DFT results

Formula & System & Functional & Remark & Result \\
\hline
4H-silicon carbide & substitutional Ag impurity at the Si site (AgSi), 4H polytype, charge +1, spin 1, on the hexagonal site of Si, about C1 symmetry, nucleus: Si with 4 C at 1.86 to 1.89 Å, 1.86 Å from the atom with the most spin & DD-PBE0 on HSE06 geometries & - & Voronoi atomic spin population ρ 0.008 electrons \\
the reaction H2O* → OH* + H* on Rh(111) precovered with 1.3 hfac per nm² & 1.57 nm² cell, hfac: hexafluoroacetylacetonate & harmonic transition-state theory on r²SCAN+rVV10//rev-vdW-DF2 & the same calculation in rev-vdW-DF2 missed its lab check on clean surfaces' barriers; any barrier to entering the layer is left out; the slab's lower magnetic state isn't used & log₁₀ of the reaction probability per gas-surface collision at 300 °C, without blocking by the layer -2.9 \\